Computed values

crystal & space group & method & remark & result \\
\hline
Sr$_{2}$SI$_{2}$ & P$\bar{3}$m1, no. 164 & r²SCAN+D3(BJ) & - & theoretical electronic band gap 3.31 eV \\
KIn2GaI4 & P2/m & GAM & doubtful & CBM effective mass 0.36 m₀ \\
Pt$_{6}$FeCr & P4/mmm, no. 123 & LDA (VWN) & - & net magnetic moment μ 0.85 μ_B/atom \\
HgLi$_{3}$Ir$_{8}$Ge$_{4}$ & I4/mmm, no. 139 & PET-OMAD-S (machine-learned potential) & - & modulus of rigidity (Hill average) 68.64 GPa; isotropic Young's modulus in the Voigt–Reuss–Hill (VRH) scheme 181.2 GPa; elastic modulus C$_{11}$ 305.1 GPa; elastic modulus C$_{12}$ 163.0 GPa; elastic modulus C$_{13}$ 124.6 GPa; elastic modulus C$_{33}$ 170.7 GPa \\